Q: What does GFN1-xTB (tight binding) give for Ge2SiC (space group P-4m2, #115) ((001)-plane biaxial strain: +3%)?
A: The near-Fermi-level density of states (DOS, window half-width ≈ 0.2 eV) is 0.084 states/eV per atom, the strain energy Es is 14.88 meV per atom and the mean in-plane stress σ∥ (positive = tensile) is 4.307 GPa.

Task: estimate the PBEsol result for Au3Pb (space group Pm-3m, #221).
Answer: near-Fermi-level density of states (DOS, window half-width ≈ 0.2 eV) 0.324 states/eV per atom, average band velocity magnitude at EF 8.835 10⁵ m/s, polycrystalline shear modulus in the Voigt-Reuss-Hill approximation 6.10 GPa, VRH Young's modulus 17.96 GPa, c11 121.9 GPa and c12 107.0 GPa